Simulation summary

PbP2O6 (No. 2) / HSE06 hybrid DFT / computed energy gap: 5.58 eV
YAg3Cl6 (No. 146) / r2SCAN+rVV10 / computed energy gap: 3.04 eV
RuVSe (No. 216) / r2SCAN meta-GGA / computed energy gap: 0.00 eV
Li7Ge2O6F3 (Cmc21) / r2SCANh / computed energy gap: 5.81 eV